DFT results

1. low-density a-InGaZnO4 (ρ = 5.53 g/cm³), In atom (with a share of the trapped electrons; neighbours O at 2.12, 2.13 and 2.13 Å; nearest metal Zn at 2.58 Å; 3.79 Å from the defect) at an O vacancy holding one H (charge -1; as H on metal; the missing O was bonded to 1 Ga and 2 Zn; nearest metals Zn at 1.8 Å, Zn at 2.5 Å, Ga at 2.7 Å, Zn at 3.4 Å and Ga at 3.8 Å): HSE06 on r²SCAN geometries (remark: such values missed their lab check, which had only other elements; a learned potential made the glass; metals trap two of the electrons, and in HSE06 such forms are almost never as stable as charge +1) indium-115 quadrupolar coupling C_Q -229 MHz, quadrupolar asymmetry parameter ηQ 0.12